Formula; Space group; System; Method; Curie temperature from energy mapping [K]
cubic MnO; P-43m, #215; transition: Curie; r2SCAN+U fit to orders, Monte Carlo; 849